DFT results

At the DFT (r2SCAN) level, a perfect crystal of bcc Mo (pulled normal to (111) at 0 K with the lateral lattice held and no shear, in its smallest cell, which allows no slip) shows a mean lateral stress (at the highest normal stress, tension positive) of 30.7 GPa.

According to DFT (r2SCAN), the (101)[010] symmetric tilt grain boundary in C11b WSi2 (pulled perpendicular to the grain boundary at fixed cross-section and 0 K, 24-site bicrystal cell, 3.2 Å across at minimum, grains 12 Å thick, energy cutoff of 450 eV) has a mean lateral stress (at the highest normal stress, tension positive) of 11.7 GPa and a shear stress on the boundary plane (at the highest normal stress) of 0.0 GPa.

At the DFT (r2SCAN) level, the Σ11 (113)[1-10] symmetric tilt grain boundary in fcc Cu (pulled perpendicular to the grain boundary at fixed cross-section and 0 K, 22-site bicrystal cell, 2.5 Å across at minimum, grains 12 Å thick, energy cutoff of 450 eV) shows a mean lateral stress (at the highest normal stress, tension positive) of 14.0 GPa and a shear stress on the boundary plane (at the highest normal stress) of 0.0 GPa.

According to DFT (r2SCAN), the Σ7 (321)[-111] symmetric tilt grain boundary in fcc Au (pulled perpendicular to the grain boundary at fixed cross-section and 0 K, 44-site bicrystal cell, 5.1 Å across at minimum, grains 12 Å thick, energy cutoff of 450 eV) has a mean lateral stress (at the highest normal stress, tension positive) of 10.8 GPa and a shear stress on the boundary plane (at the highest normal stress) of 0.0 GPa.